(001)-oriented polar orthorhombic Hf0.5Zr0.5O2 (space group Pca2_1) between short-circuited oxygen-terminated RuO2(100) electrodes, 8 cation planes thick, ordered alloy, rutile RuO2 strained to fit the film, abrupt single-domain model, polarization counted from cubic fluorite, with 1/2 O removed for each outermost cation at its top interface, polarized toward the top interface, polarity named as it started, at the interface that the polarization points away from | r2SCAN+rVV10 (remark: not checked against measurements; the film didn't stay uniform, so its phase and any polarization are only the starting ones; the relaxation didn't fully converge; an electrode reconstructed; the film reconstructed here) | number of contacts per unit area between film Hf and electrode Ru atoms 6.3 per nm² | smallest interatomic separation between film-side Hf and electrode-side Ru 2.98 Å | average Hf(film)–Ru(electrode) contact distance 3.15 Å